Calculated properties

Calculations on the reaction O-H* + CoCp2 → O-Co(C5H5)* + CpH (CoCp2 = bis(cyclopentadienyl)cobalt) at a full inhibitor layer of acetic acid (bound by AcOH + OH* → C2H3O2* + H2O; 0.7 per nm²) on methylated amorphous SiO2 with 2.8 Si-CH3/nm² and 1.4 OH/nm² (model of SiOCH) (1.45 nm² periodic slab, gas held at 10 Pa) with transition-state theory on rev-vdW-DF2//r2SCAN+rVV10 (remark: not checked against measurements; from a constrained structure, not a true saddle; one patch of a glass that a learned potential made; the slab may have a lower form; the true top may be higher; with estimated vibrations) yield an Arrhenius activation energy of the reaction from the adsorbed state at 250 °C of 1.67 eV, a lg(k/s⁻¹) for the reaction starting from the adsorbed state, 250 °C of -4.0, a log10(k_−1/s⁻¹) for the reverse step at 250 °C of 7.7 and a lg of the reactive collision probability at the surface at 250 °C of -16.1.